Task: estimate the PBEsol result for Mo2ZnC (P-6m2).
Answer: lowest q = 0 optical phonon frequency ν<sub>opt</sub> (minus sign if imaginary) 110.5 1/cm, e-ph resistivity at 300 K (I ∥ ab) 25.06 μΩ cm, 300 K lattice-scattering resistivity along c 71.74 μΩ cm, EPC constant λ 0.419 and electronic mean free path at T = 300 K 5.434 nm

Task: estimate the SevenNet-0 (machine-learned potential) result for trigonal In<sub>2</sub>GeSTe<sub>2</sub> (P3m1).
Answer: lowest q = 0 optical phonon frequency ν<sub>opt</sub> (minus sign if imaginary) 29.24 1/cm

Q: What does PET-OMat-S (machine-learned potential) give for SiSn (P63mc)?
A: The lowest q = 0 optical phonon frequency ν<sub>opt</sub> (minus sign if imaginary) is 35.87 1/cm.

Q: What does r2SCAN give for orthorhombic AlLi<sub>2</sub> (Cmcm)?
A: The lowest q = 0 optical phonon frequency ν<sub>opt</sub> (minus sign if imaginary) is 112.5 1/cm.

Q: What does PBEsol give for rhombohedral Ti<sub>2</sub>CAs (R-3m)?
A: The lowest q = 0 optical phonon frequency ν<sub>opt</sub> (minus sign if imaginary) is 169.7 1/cm, the e-ph resistivity at 300 K (I ∥ ab) is 52.21 μΩ cm, the 300 K lattice-scattering resistivity along c is 142.9 μΩ cm, the EPC constant λ is 1.303 and the electronic mean free path at T = 300 K is 1.570 nm.

Q: What does rVV10 give for 4H-SnS<sub>2</sub> (shear strain of +5.4% between the [0001] and [1-100] directions)?
A: The lowest q = 0 optical phonon frequency ν<sub>opt</sub> (minus sign if imaginary) is 22.99 1/cm.

Q: What does PBEsol give for tetragonal SnSe<sub>3</sub> (P4/mmm) (remark: doubtful)?
A: The lowest q = 0 optical phonon frequency ν<sub>opt</sub> (minus sign if imaginary) is 54.98 1/cm.

Q: What does PET-OMat-S (machine-learned potential) give for orthorhombic AlRu<sub>2</sub>Sc<sub>2</sub> (Immm) (+0.8% (001) biaxial strain)?
A: The lowest q = 0 optical phonon frequency ν<sub>opt</sub> (minus sign if imaginary) is 121.6 1/cm.

Q: What does HISS give for rhombohedral MnCaF<sub>6</sub> (R-3) (uniaxial strain ∥ [0001]: -1.5%)?
A: The lowest q = 0 optical phonon frequency ν<sub>opt</sub> (minus sign if imaginary) is 50.89 1/cm.

Task: estimate the PBEsol result for monoclinic NiGe<sub>3</sub>Se<sub>2</sub>Te<sub>2</sub> (Cm) (in the SnGe<sub>3</sub>Se<sub>2</sub>Te<sub>2</sub> lattice).
Answer: lowest q = 0 optical phonon frequency ν<sub>opt</sub> (minus sign if imaginary) 32.62 1/cm

Task: estimate the LDA result for InSnTe (R-3m).
Answer: lowest q = 0 optical phonon frequency ν<sub>opt</sub> (minus sign if imaginary) 29.86 1/cm

Task: estimate the PBEsol result for AgInTe2 (I-42d) (-2.4% biaxial strain in the (100) plane, other dimensions held).
Answer: lowest q = 0 optical phonon frequency ν<sub>opt</sub> (minus sign if imaginary) 20.13 1/cm

Task: estimate the HISS result for Ag2CdI4 (I-42m) (+2.4% biaxial strain in the (100) plane).
Answer: lowest q = 0 optical phonon frequency ν<sub>opt</sub> (minus sign if imaginary) 28.35 1/cm

Task: estimate the PBEsol result for Zn3Se2Te (Imm2) (-1.5% biaxial strain in the (001) plane).
Answer: lowest q = 0 optical phonon frequency ν<sub>opt</sub> (minus sign if imaginary) 55.56 1/cm

Q: What does MACE-MPA-0 (machine-learned potential) give for monoclinic ZrZnIn<sub>2</sub>N<sub>4</sub> (Pm)?
A: The lowest q = 0 optical phonon frequency ν<sub>opt</sub> (minus sign if imaginary) is 81.32 1/cm.

Q: What does PBEsol give for tetragonal SnCu<sub>2</sub>GeTe<sub>4</sub> (I-42m)?
A: The lowest q = 0 optical phonon frequency ν<sub>opt</sub> (minus sign if imaginary) is 23.58 1/cm.